| Formula | Symmetry | System | Method | Remark | Result |
|---|---|---|---|---|---|
| LaBi2 | Cmmm | - | DFT-r2SCAN | doubtful: it includes the strain energy of another functional's geometry | energy difference ΔE with respect to the Cmcm phase 8.61 meV atom⁻¹ |
| CrO | #131 | (001)-plane biaxial strain: -2.4% | TASK | - | me* 0.91 m_e |
| FeZnGe2O6 | #146 | - | DFT-PBEsol | - | net spin moment 0.40 Bohr magnetons per atom |
| Ga7AlSe5S3 | #156 | at a pressure of 2 GPa | HSE06+D3 | - | calculated minimum direct band gap 2.251 eV |
| Pb2GeO4 | #139 | - | DD-RSH-CAM | - | absorption edge at α = 10 μm⁻¹ 3.775 eV; spectral reflectance at 589 nm 18.07 %; refractive index at 589 nm 2.479; k at 589 nm 0.000; refractive index at 193 nm 2.546; k at 193 nm 1.152 |
| Hf4CN3 | #15 | - | DFT-r2SCAN | - | minimum first-shell coordination distance d_min of N 2.261 Å; longest N–neighbour distance in the first coordination sphere 2.301 Å |
| Sr3MnBi2O9 | #164 | - | DFT-PBEsol | - | net spin moment 0.21 Bohr magnetons per atom |
| AlVO4 | #141 | - | DFT-PBEsol | - | volume per atom 11.0 A^3/atom |
| SrPdNiBiSb | #129 | - | PBEsol+DMFT | - | largest persistent d-electron local moment in the paramagnet 0.087 μ_B; highest instantaneous on-site magnetic moment of the d electrons 0.958 μ_B; mass enhancement m*/m 1.178 |
| InAlPSb | #156 | - | DFT-r2SCAN | - | formation energy from the elements -0.33 eV atom⁻¹ |
| CuAuSn | #166 | - | vdW-DF2 | - | calculated electronic band gap 0.00 eV |
| Ni2Co3Ru5 | Amm2 | Amm2 order with 30% unlike pairs | OFR2 | doubtful: it includes the strain energy of another functional's geometry | energy relative to the Amm2 ordering with 60% unlike pairs -5.568 meV atom⁻¹ |
| SbAlP2 | P-4m2 | at 2 GPa | SCAN | - | electronic density of states near the Fermi level (within about 0.2 eV) 0.335 states/eV per atom; average Fermi velocity 5.344 10⁵ m/s |
| Ni2AgCu5 | #12 | under uniaxial strain of +3% in the [001] direction | HSE03 | - | electronic density of states near the Fermi level (within about 0.2 eV) 0.265 states/eV per atom; degree of spin polarisation around EF -15.22 %; maximum spin magnetic moment on a single atom 0.881 μ_B |
| ZrSn2S4Se2 | #8 | - | PET-OMat-S+D3(BJ) (machine-learned potential) | - | volume per atom 23.5 A^3/atom |
| Ru3Ag2Co2 | #12 | - | DFT-PBEsol | - | electronic density of states near the Fermi level (within about 0.2 eV) 1.166 states/eV per atom; degree of spin polarisation around EF -17.74 %; maximum spin magnetic moment on a single atom 1.345 μ_B |